DFT results

Formula  Space group  System  Method  Remark  Result  experimental value
trigonal Mo5V3N8  P-3m1, #164  v_{Mo}⁰ (site 2 of 3), 32 atoms/cell  r2SCAN  -  near-Fermi-level density of states (DOS, window half-width ≈ 0.4 eV) 0.454 states/eV per atom  -
Bi2AsS2  C2/m  Sb substituting for Bi (3-fold site), 8.33% Sb  r2SCAN  -  calculated largest spacing between adjacent energy levels near the Fermi level 0.526 eV; calculated E_gap (HOMO-LUMO) 0.526 eV  -
Cd2SSe  I212121  I substituting for S (site 1 of 2), 1 in 8  HSE06  -  calculated largest spacing between adjacent energy levels near the Fermi level 1.619 eV; calculated E_gap (HOMO-LUMO) 0.000 eV  -
monoclinic NiPt2Fe3  C2/m, #12  -  LDA+SOC  -  near-Fermi-level density of states (DOS, window half-width ≈ 0.2 eV) 0.868 states/eV per atom; maximum atom-resolved spin moment 2.647 μ_B; maximum absolute m_orb over all atomic sites 0.061 μ_B  -
cubic AlNiP  F-43m, #216  -  LDA  -  near-Fermi-level density of states (DOS, window half-width ≈ 0.2 eV) 0.187 states/eV per atom; average electron speed at the Fermi level 5.084 10⁵ m/s  -
orthorhombic CoW3B3  Cmcm, #63  V_{Co}⁰, pure-element reservoirs, 42-atom supercell  HSE06  doubtful: it includes the strain energy of another functional's geometry  formation energy 1.12 eV  -
tetragonal AgCo2S4  I41/amd, #141  Bi_{Ag}, 1-in-4 replacement  r2SCAN  -  energy of substitution 0.47 eV  -
Pb4SSeTe2  C2/m  (010) surface, 6.6 Å film  r2SCAN  -  nearest-neighbor distance averaged over all atoms 2.912 Å; film thickness measured between the outermost atomic centers 4.765 Å; min. internuclear distance 2.665 Å  -
monoclinic Tl4SSe  C2/m, #12  (010) facet, 8.7-Å-thick slab  r2SCAN  -  nearest-neighbor distance averaged over all atoms 2.873 Å; film thickness measured between the outermost atomic centers 6.439 Å; min. internuclear distance 2.767 Å  -
trigonal LaH2I  P-3m1, #164  Y_{La}, 25% Y doping  LDA  -  calculated largest spacing between adjacent energy levels near the Fermi level 1.373 eV; calculated E_gap (HOMO-LUMO) 1.373 eV  -
CsKMgPb  Pm  Sb substituting for Pb, 1 in 12  GAM  -  energy of substitution -0.89 eV  -
monoclinic Al4GaAs2Sb3  Cm, #8  -  M05-2X  -  50th-percentile optical transition energy 6.525 eV  -
ZB indium phosphide  -  Lu_{In}, 1-in-16 replacement  HSE06  -  calculated largest spacing between adjacent energy levels near the Fermi level 1.566 eV; calculated E_gap (HOMO-LUMO) 1.566 eV  undoped InP (F-43m): band gap = 1.35 eV (300 K)
monoclinic InPdPt  C2/m, #12  (010) facet, 8.2-Å-thick slab  r2SCAN+SOC  -  WF 4.66 eV  -
trigonal KGeO6I  P312, #149  (11-20) facet, 10.1-Å-thick slab  HSE06  -  calculated min. direct gap 2.906 eV  -
Sr2GdO4  Pbam  (010) surface, 10.0 Å film  PBEsol  -  WF 4.25 eV  -
monoclinic MoNbS2Se2  C2/m, #12  ultrathin sheet, 1 monolayer  r2SCAN+D3(BJ)  -  formation energy -0.92 eV per atom  -
tetragonal PdMg5  P4/mmm, #123  V_{Pd}⁰, 24 atoms/cell  rMS-RPBEl  -  near-Fermi-level density of states (DOS, window half-width ≈ 0.4 eV) 0.378 states/eV per atom  -
monoclinic Ni2NbTe2Se  P21/m, #11  ultrathin sheet, thickness of 2 layers  LDA  -  near-Fermi-level density of states (DOS, window half-width ≈ 0.2 eV) 0.514 states/eV per atom  -
monoclinic Cu2AgAsSe3S  Cm, #8  -  r2SCAN  -  density ρ 5.494 g/cm^3; nearest-neighbor distance averaged over all atoms 2.348 Å; average nearest-neighbor distance around S (CN = 4) 2.330 Å; average nearest-neighbor distance around Se (CN = 4) 2.467 Å  -
tetragonal CuNi2  I41/amd, #141  -  r2SCAN  -  average volume per atom 10.8 Å^3/atom  -
Zr2PdBi3  P-4m2  -  PBEsol  -  average volume per atom 23.5 Å^3/atom  -
Pd2AuZn6  P-62m  neutral Pd-on-Zn antisite (12-fold site), 27-atom cell  r2SCAN  -  average outward breathing displacement of the defect's nearest neighbours -0.013 Å; displacement d_max of the most displaced host atom 0.173 Å  -
rhombohedral Zn2HgCd2Se5  R3m, #160  (11-20) facet, 4.2-Å-thick slab  SG4  -  ionization potential 5.60 eV  -
Bi2Sb2STe5  Cm  -  MN12-SX  -  calculated largest spacing between adjacent energy levels near the Fermi level 0.838 eV; calculated E_gap (HOMO-LUMO) 0.838 eV  -
monoclinic Al2CuSe3I  Cm, #8  Cd_{Cu}, 16.7% Cd doping  r2SCAN+D3(BJ)  -  calculated largest spacing between adjacent energy levels near the Fermi level 1.448 eV; calculated E_gap (HOMO-LUMO) 0.000 eV  -
CrIr2  P-62m  (10-10) surface, 12.4 Å film  TM  -  magnetic moment per atom 0.27 μB/atom  -
orthorhombic CuLa3  Imm2, #44  (100) facet, 7.2-Å-thick slab  r2SCAN  -  specific surface energy 0.89 J/m^2  -
orthorhombic W3TaS4Se4  Imm2, #44  Se_{S}⁰ (next to 1 Ta and 2 W), 24 atoms/cell  rVV10  -  near-Fermi-level density of states (DOS, window half-width ≈ 0.4 eV) 0.308 states/eV per atom  -
rhombohedral InCuAgPd2  R3m, #160  Ag_{In}⁰, 35 atoms/cell  optPBE-vdW  -  near-Fermi-level density of states (DOS, window half-width ≈ 0.4 eV) 0.552 states/eV per atom  -
YZrN2  R-3m  Nb substituting for Zr, 1 in 7  HSE06  -  near-Fermi-level density of states (DOS, window half-width ≈ 0.4 eV) 0.179 states/eV per atom  -
RbCaH6N3  C2/c  neutral H vacancy (site 2 of 3), 44-atom cell  r2SCAN  -  total magnetization of the cell 1 μ_B; maximum atom-resolved spin moment 0.312 μ_B  -